Crystal & System & Method & Remark & d_N–N [Å] & Highest local vibrational mode frequency of the defect (harmonic, frozen host) [1/cm] & Average partial charge of that nitrogen from Bader analysis [e] \\
\hline
N2 interstitial in amorphous InGaZnO4 with a low mass density of 5.24 g cm⁻³ & charge 0, as an N2 molecule, with N bonded to no metal, and N bonded to no metal & r²SCAN & a learned potential made the glass & 1.093 & 2423 & -0.01 \\